Compound; Space group; Case; Method; Remark; Charge-state +2 formation energy (EF at the VB maximum) [eV]; Charge-state +1 formation energy (EF at the VB maximum) [eV]; Charge-state 0 formation energy (EF at the VB maximum) [eV]
β-Ga₂O₃; C2/m; C at an interstitial site (Cᵢ), in the growth that favours it most, with chemical potentials relative to the elements of 0 eV for C; r2SCAN with HSE06 band edges; "a lower state may be missing; not checked against measurements"; -1.24; 2.38; 5.24